First-principles data

Crystal & Case & Theory & Remark & Result \\
\hline
surface reaction CHC_ads → C2_ads + H_ads on Ru(0001) with 11.8 × 10¹⁴ cm⁻² of preadsorbed F & slab area 1.02 × 10⁻¹⁴ cm² per cell & RPBE//rev-vdW-DF2 & not checked against measurements; the layer rearranges into a higher form than its reference, and a lower one may exist & ΔE_rxn (species adsorbed separately) 1.39 eV \\
Q³ α-cristobalite SiO2(101) surface (4.9 SiOH nm⁻²) & band of the bend of OH bonded to Si (mixed with the Si-O stretch of OH bonded to Si; one mode per cell) at the reacting site before the step O-HfBr3* + H2S → O-HfBr2(SH)* + HBr (earlier: HfBr4 binds at O-H and loses Br as HBr), computational cell 1.6 nm² in area & HSE06-D3(BJ) & such values missed their lab check in r2SCAN+rVV10 & harmonic wavenumber 908 cm-1 \\